## trigonal HfPtS2Se2 [P-3m1], selenium-site antimony (Sb_{Se}), 1 in every 8 substituted
PET-OMat-S (machine-learned potential) results
remark: doubtful: it includes the strain energy of another functional's geometry
substitution energy: 0.70 eV

## rhombohedral CoTeBr [R3m]
r2SCAN+rVV10 results
lattice constant a: 3.592 Å
lattice constant c: 18.80 Å
density: 6.319 g/cm³
mean distance to the nearest neighbour: 2.503 Å
mean distance from Co to its 6 nearest neighbours: 2.505 Å

## orthorhombic RbMgAuTe2 [Cmme]
HSE06 results
hole mass (harmonic mean over directions): 0.616 m_e

## In5NP3As [R3m]
rSCAN results
remark: doubtful: it includes the strain energy of another functional's geometry
formation energy: -0.20 eV per atom

## MgTl2SnS4 [I-42m]
HSE12s+SOC results
calculated widest gap near the Fermi level: 1.181 eV
calculated gap between filled and empty levels: 1.181 eV

## tetragonal TiNbMoZn [P4mm]
SevenNet-l3i5 (machine-learned potential) results
remark: without LO-TO splitting
highest zone-center phonon frequency: 206 cm⁻¹

## tetragonal BaAu2GaGe [P4/nmm]
LDA results
density of states within about 0.2 eV of the Fermi level: 0.458 states/eV per atom

## Ta2V2C3 [P-1], Hf substituting for Ta, 1 in 10
SevenNet-0 (machine-learned potential) results
substitution energy: -0.69 eV

## monoclinic Fe9Ge [C2/m]
HSE06 results
remark: doubtful: it includes the strain energy of another functional's geometry
formation energy: -0.04 eV per atom

## hexagonal Zr4ZnN3 [P63/mmc], zinc-site magnesium (Mg_{Zn}), 1 in every 6 substituted
r2SCAN results
substitution energy: 0.56 eV

## tetragonal Hf2FeIr2CoGa2 [P-4m2], neutral cobalt vacancy (V_{Co}), 32-atom simulation cell
PBEsol results
largest spin moment on one atom: 0.856 μB

## monoclinic W4Mo3 [C2/m], (110) facet, 4.3 Å thick film
r2SCAN results
mean distance to the nearest neighbour: 2.488 Å
distance between the film's outermost nuclei: 3.070 Å
shortest distance between two atoms: 2.449 Å

## rhombohedral Rb2ScInCl6 [R-3], neutral hydrogen interstitial (H_{i}), 30-atom supercell, referenced to the pure elements
r2SCAN+D3(BJ)-ATM results
formation energy: 1.43 eV

## beta-Ta2N, (11-20) facet, 7.9 Å thick film
HSE06 results
work function: 3.93 eV

## In5AlAs2Sb4 [Pm], Hf substituting for In (site 1 of 5), 1 in 10
r2SCAN results
lattice constant a: 7.805 Å
lattice constant b: 4.492 Å
lattice constant c: 10.96 Å
mean distance from the doped site to its 4 nearest neighbours: 2.754 Å
change in volume per atom: 0.461 %

## hexagonal BaPtZn [P63/mmc], barium-site strontium (Sr_{Ba}), 1 in every 8 substituted
vdW-DF3-opt1 results
substitution energy: -0.08 eV

## Ca2IrSi [R3m], neutral Ca vacancy (site 2 of 2), 28-atom cell, from the pure elements
BEEF-vdW results
formation energy: 2.24 eV

## orthorhombic Fe2Ir [Cmcm], (001) facet, 4.0 Å thick film
HSE06 results
remark: not the ground state
net magnetic moment: 2.30 μB per atom

## Bi12SnO20 [I23], Se substituting for O (3-fold site), 1 in 20
HSE06 results
substitution energy: 1.97 eV

## tetragonal Ir4CoAl5 [P4/mmm]
PBEsol results
volume: 13.0 Å³ per atom

## HfRhP [P31m]
WC results
density of states within about 0.4 eV of the Fermi level: 0.467 states/eV per atom

## hexagonal Zr6RhBi2 [P-62m], bismuth-site silver (Ag_{Bi}), 1 in every 6 substituted
PET-OMat-S (machine-learned potential) results
substitution energy: 1.17 eV

## Zr3Fe2Ir [P4/mmm], (110) surface, 6.8 Å film
PBEsol results
net magnetic moment: 0.19 μB per atom

## tetragonal Hf3ZrFe4 [P4/mmm]
HSE06 results
remark: doubtful
density of states within about 0.2 eV of the Fermi level: 0.129 states/eV per atom

## ZrS2I2 [C2/m], neutral Zr vacancy, 30-atom cell, from the pure elements
LDA results
remark: doubtful: it includes the strain energy of another functional's geometry
formation energy: 6.88 eV

## tetragonal ScZrS [P4/nmm], neutral scandium-on-zirconium antisite defect (Sc_{Zr}), 24-atom simulation cell
HSE06 results
density of states within about 0.4 eV of the Fermi level: 0.491 states/eV per atom

## rhombohedral SrPtO3 [R-3], (11-20) facet, 11.1 Å thick film
HSE06 results
calculated band gap: 2.14 eV

## monoclinic Co3Se4O10Cl2 [C2/m]
PBEsol+SOC results
largest spin moment on one atom: 2.549 μB
largest orbital moment on one atom, in size: 0.306 μB

## orthorhombic In2TiO3 [Pnma], (100) facet, 6.0 Å thick film
PBEsol results
surface energy: 0.36 J/m²

## TaPd14Cu [P4/mmm], neutral Pd vacancy (site 3 of 5), 32-atom cell, from the pure elements
r2SCAN results
formation energy: 1.52 eV

## tetragonal BaLa4 [I4/mmm]
PBEsol results
lowest optical phonon at the zone centre (negative if imaginary): 39.64 cm⁻¹

## TiFe4Au [F-43m], neutral Au vacancy, 24-atom cell
PBEsol results
remark: doubtful
mean outward shift of the defect site's first shell of neighbours: -0.035 Å
largest shift of a host atom: 0.067 Å